Computed values

Task: estimate the rev-vdW-DF2//r2SCAN+rVV10 result for acetylacetone (enol) adsorbed on bare monoclinic ZrO2(001) (molecular adsorbate, areal density 0.93 nm⁻²) (remark: the surface is metastable, as it has a lower form; at best metastable, as a reacted form is lower in r2SCAN+rVV10; a bond of the surface opens).
Answer: adsorption energy (negative if bound) -2.34 eV

Q: What does harmonic transition-state theory on rev-vdW-DF2 give for the reaction NH2N* → NHN* + H* on Pt(111) (remark: this method missed its lab check on barriers)?
A: The log10 of the forward rate constant in s⁻¹ (200 °C) is 5.7, the log10 of the forward rate constant in s⁻¹ (300 °C) is 7.1, the log10 of the forward rate constant in s⁻¹ (400 °C) is 8.0 and the log10 of the backward rate constant in s⁻¹ (300 °C, per site at unit coverages) is 6.3.

Task: estimate the r2SCAN on PBEsol geometries result for Cl on an interstitial site at the 1/2⟨111⟩ dislocation of screw character in Ta (space group Im-3m) (b = 1/2⟨111⟩, ξ ∥ ⟨111⟩, defect repeated periodically every 8.5 Å along the line) (remark: this method missed its lab check).
Answer: binding energy to the dislocation (positive if they attract) 0.58 eV

Task: estimate the HSE06 ΔSCF on r2SCAN geometries result for an In atom (with a share of the trapped electrons; neighbours O at 2.12, 2.13, 2.27 and 2.38 Å; nearest metal Ga at 2.76 Å; 1.62 Å from the defect) at an O vacancy (charge 0; the missing O was bonded to 2 In and 1 Ga; nearest metals In at 1.6 Å, Ga at 1.7 Å, In at 2.2 Å, In at 3.1 Å and Zn at 3.5 Å) in a-InGaZnO (In:Ga:Zn = 3:1:1) (remark: not checked against measurements; a learned potential made the glass).
Answer: core-level In 3d binding-energy shift (relative to its element's mean in the defect-free film) -0.21 eV

Q: What does r2SCAN on r2SCAN+rVV10 geometries give for a polar o-phase (Pca21) HfO2 (010) film with 4 layers of metal ions and vacuum on both sides (P ∥ c, 2 × (O → 2 F) per face, 26 Å² cell) (remark: not checked against measurements; it may have no barrier to the lower form; only metastable)?
A: The energy relative to the bulk monoclinic (P21/c) phase and free HF and H2O at 0 K is -383.1 meV per cation.

Q: What does optB88-vdW on rev-vdW-DF2 geometries give for an ordered monolayer of the thiol C7H8S (R-SH → RS* + ½ H2, R = benzyl) on bare Al(111) (4.15 molecules per nm², 2 per cell) (remark: not checked against measurements; a thicker slab binds a little more weakly)?
A: The reaction energy per molecule (from the uncoated surface and the gas, negative if favourable) is -1.74 eV.

Task: estimate the HSE06-D3//r2SCAN+rVV10 result for ZrCp(NMe2)3 adsorbed on bare GaN(10-10) (molecular adsorbate, areal density 0.55 nm⁻²) (remark: not checked against measurements; partly dissociated, with a bond stretched by over 18%).
Answer: adsorption energy (negative if bound) -4.11 eV

Q: What does PBEsol give for manganese segregated at the Ru(0001)∥N-terminated wz-AlN(000-1) coincidence interface (Γ = 1/0.76 atoms/nm², 4:3 interface supercell, twisted by 30°, AlN lattice strained 0.5% and 0.5%) (remark: the same calculation in r2SCAN missed its lab check; an idealized interface, with no sites tried inside the AlN; includes a transfer of charge that parted faces wouldn't have)?
A: The Rice-Wang change in the work of separation per solute atom (negative if embrittling) (solute on the AlN fracture surface) is -1.81 eV.

Q: What does DD-r2SCAN give for the vacancy-Al pair (Va(C)–Al(Si)) in 3C-SiC (space group F-43m) (ground-state configuration in each charge state) (remark: not checked against measurements)?
A: The relaxation volume (charge 0) is 1.5 Å³, the slope of the formation energy with tensile biaxial strain in the (001) plane (charge 0, minimum over orientations) is -70 meV/%, the slope of the formation energy with tensile biaxial strain in the (001) plane (charge 0, maximum over orientations) is 53 meV/%, the slope of the formation energy with tensile strain under uniaxial stress along [110] (charge 0, minimum over orientations) is -80 meV/% and the slope of the formation energy with tensile strain under uniaxial stress along [110] (charge 0, maximum over orientations) is 45 meV/%.

Task: estimate the r2SCAN result for the B-B pair (B(Be)–B(Be)) in wurtzite BeO (space group P63mc) (net charge -2 e) (remark: such values missed their lab check, which had only other elements).
Answer: initial-state Be 1s binding-energy shift from the perfect crystal (one atom 1.9 Å from the defect's centre) -2.40 eV, initial-state Be 1s binding-energy shift from the perfect crystal (one atom 2.0 Å from the defect's centre) -0.46 eV, initial-state Be 1s binding-energy shift from the perfect crystal (one atom 2.3 Å from the defect's centre) -0.99 eV, initial-state Be 1s binding-energy shift from the perfect crystal (one atom 3.1 Å from the defect's centre) -1.09 eV, initial-state Be 1s binding-energy shift from the perfect crystal (one atom 3.2 Å from the defect's centre) -0.50 eV and initial-state Be 1s binding-energy shift from the perfect crystal (one atom 3.3 Å from the defect's centre) -1.67 eV

Task: estimate the harmonic transition-state theory on r2SCAN+rVV10//rev-vdW-DF2 result for surface Si3H8 splitting into SiH3SiH2 and SiH3, all adsorbed, on Co/Si-terminated CoSi(100) precovered with 3.4 CO per nm² (slab cell with a surface area of 1.17 nm²) (remark: the same calculation in rev-vdW-DF2 missed its lab check on clean surfaces' barriers; it may split as it lands; the barrier may be too low, as DFT didn't follow the whole path; the slab's lower magnetic state isn't used).
Answer: log10 of the forward rate constant in s⁻¹ (200 °C) 5.0, log10 of the forward rate constant in s⁻¹ (300 °C) 6.4 and log10 of the forward rate constant in s⁻¹ (400 °C) 7.4

Task: estimate the r2SCAN molecular dynamics result for the recoil ejection of Cl from the surface of rearranged form of amorphous InGaZnO4 with OH, then modified (added HCl: 3.4 per nm²) (kick along the outward normal to the Cl atom, which has 1 Cl-Zn bond to the surface and is outermost, 1.16 nm² cell at 0 K, one trajectory after a recoil of 5.656 eV) (remark: the fragment may still share charge with the slab where its flight was stopped; a learned potential made the glass).
Answer: force pulling the Cl back (at 10.3 fs) 1.48 eV/Å, force pulling the Cl back (at 19.3 fs) 1.79 eV/Å, force pulling the Cl back (at 29.8 fs) 1.71 eV/Å, force pulling the Cl back (at 41.8 fs) 1.48 eV/Å, force pulling the Cl back (at 56.8 fs) 1.14 eV/Å and force pulling the Cl back (at 71.8 fs) 0.85 eV/Å

Task: estimate the HSE06 on r2SCAN geometries result for an O atom (bonded to 3 In; 3.09 Å from the defect) at an O vacancy holding two H (charge 0; as two H on metals; the missing O was bonded to 2 In, 1 Ga and 1 Zn; nearest metals In at 2.0 Å, In at 2.2 Å, Ga at 2.3 Å, Zn at 2.8 Å and Ga at 3.3 Å) in a-InGaZnO (In:Ga:Zn = 3:1:2) (remark: such values missed their lab check; a learned potential made the glass; includes a lasting rearrangement of the glass).
Answer: quadrupole coupling C_Q of ¹⁷O 4.56 MHz

Q: What does HSE06-D3(BJ)//r2SCAN+rVV10 give for the reaction O-Si(SiCl3)Cl(OH)* + H2O → O-Si(SiCl3)(OH)2* + HCl (co-reactant's ligand exchange; following O-H* + Si2Cl6 → O-Si(SiCl3)Cl2* + HCl and then O-Si(SiCl3)Cl2* + H2O → O-Si(SiCl3)Cl(OH)* + HCl; the grafted Si is bonded to one O of the surface; SiCl3 = trichlorosilyl) on (101)-oriented alpha-cristobalite SiO2 with a silanol number of 4.9 OH/nm2 (all single silanols) (A_cell = 1.63 nm²)?
A: The lowest unoccupied level of the slab (after the step, with any gaseous product gone, relative to vacuum) is -1.68 eV.

Q: What does G0W0@ωB97X-D3(BJ)//ωB97X-D3(BJ) give for gaseous SiCl3(acac) (name: (acetylacetonato)trichlorosilane)?
A: The binding energy of occupied level 7 (counted from the highest, with levels of like energy grouped) is 11.9 eV, the binding energy of occupied level 8 (counted from the highest, with levels of like energy grouped) is 12.1 eV, the binding energy of occupied level 9 (counted from the highest, with levels of like energy grouped) is 12.4 eV, the binding energy of occupied level 10 (counted from the highest, with levels of like energy grouped) is 13.6 eV, the binding energy of occupied level 11 (counted from the highest, with levels of like energy grouped) is 13.6 eV and the binding energy of occupied level 12 (counted from the highest, with levels of like energy grouped) is 14.0 eV.

Task: estimate the PBEsol ΔSCF on HSE06 geometries result for an Al atom (bonded to 3 O at 1.75 to 1.78 Å and 1 N at 1.84 Å; bonded to the added N; 1.7 Å into the amorphous Al2O3 from the interface) at an O vacancy with 2 N in place of 2 O beside it (charge +2; 0.6 Å into the amorphous Al2O3 from the interface) in a stack of amorphous Al2O3 film on amorphous InGaZnO4 (remark: atoms' shifts narrowly missed their lab check; one small model of the interface; includes a wider rearrangement of the stack; an unsure alignment; atoms move off their sites; the frozen core made Al's shifts 12% off in test molecules).
Answer: core-level Al 2p binding-energy shift (relative to the same atom without the defect) -0.12 eV, initial-state part of the Al 2p shift (relative to the same atom without the defect) 0.06 eV and final-state (screening) part of the Al 2p shift (relative to the same atom without the defect) -0.18 eV

Q: What does r2SCAN with half a core hole give for an O atom (neighbours Ga at 1.82 Å (which has 4 O), In at 2.17 Å (5 O), Ga at 2.17 Å (5 O), In at 2.29 Å (6 O)) in amorphous oxide of In and Ga in the atomic ratio 1:2 (defect-free quenched configuration #6, spectral broadening 1 eV, measured ZnO peak used as the energy calibration standard) (remark: such values missed their lab check; a learned potential made the glass)?
A: The onset of the O K-edge absorption (where the cross-section reaches 0.25 Mb) is 532.07 eV, the centroid of the O K-edge absorption (over 528 to 548 eV) is 538.89 eV, the peak energy of the O K-edge absorption (1st of 2 peaks) is 534.3 eV and the peak energy of the O K-edge absorption (2nd of 2 peaks) is 538.4 eV.

Task: estimate the PBEsol on HSE06 geometries result for Bi substituting for Al in alpha-Al2O3 (space group R-3c) (charge +1, spin 1/2, about C3 symmetry, nucleus: Al with 6 O at 1.84 to 1.98 Å, 3.23 Å from the atom with the most spin, mean of 3 alike).
Answer: quadrupole coupling eQVzz/h of ²⁷Al 3.12 MHz and net spin on the atom (in its Voronoi cell) 0.000 electrons

Q: What does r2SCAN+rVV10 give for ZrO2:Ga (Pca2₁, 6.25% cation-site substitution, 1.56% of O sites vacant for charge balance) (coherent with the (111) plane of the polar phase at 0% biaxial strain, in its own most stable orientation, one SQS supercell (Zr30Ga2O63))?
A: The mean Bader charge of Ga is 2.01 e, the mean Bader charge of Zr is 2.69 e and the mean Bader charge of O is -1.34 e.

Task: estimate the r2SCAN+rVV10//rev-vdW-DF2 result for AlH2(CH3O) on the Al-terminated (110) surface of D0₂₃ ZrAl3 (remark: the same calculation in rev-vdW-DF2 missed its lab check on binding energies).
Answer: harmonic free energy of adsorption at 10 Pa (200 °C) -1.42 eV, harmonic free energy of adsorption at 10 Pa (300 °C) -1.15 eV and harmonic free energy of adsorption at 10 Pa (400 °C) -0.88 eV

Task: estimate the HSE06 ΔSCF result for a Si atom (bonded to 1 H at 1.45 Å and 3 O at 1.62 to 1.65 Å; bonded to the added H; 1.9 Å into the amorphous SiO2 from the interface) at a regular Si-Si bond with added 2 H (charge 0; 1.2 Å into the amorphous SiO2 from the interface) in a stack of Si(001) with an overlayer of SiO2 (remark: atoms' shifts narrowly missed their lab check; one small model of the interface; the frozen core made Si's shifts 12% too large in test molecules; includes this model's interface dipole).
Answer: core-level Si 2p binding-energy shift (relative to the mean line inside the Si without the defect) 3.20 eV

Task: estimate the r2SCAN+rVV10 result for the reaction NH3 → NH2* + H* (dissociative adsorption) on unpassivated Cu(111) surface (in-plane supercell area 0.88 nm²).
Answer: Bader charge of the reacting N atom at the transition state -1.11 e and Bader charge of the reacting H atom at the transition state -0.01 e

Task: estimate the RPBE//r2SCAN+rVV10 result for the reaction F(g) → F(surface) on initially bare Ru(10-10), after adsorbing 8.7 F per nm² (0.92 nm² cell) (remark: r2SCAN+rVV10 missed its lab check; its electronic state is in doubt; r2SCAN+rVV10's magnetism here may be an artefact).
Answer: mean reaction energy (from zero up to this coverage) -3.78 eV

Q: What does ωB97M-V//ωB97X-D3(BJ) give for the gas-phase dissociative electron attachment e⁻ + As(SMe)3 → As(SMe)2 + SMe⁻ (remark: not checked against measurements)?
A: The thermochemical threshold energy at 0 K is 0.63 eV.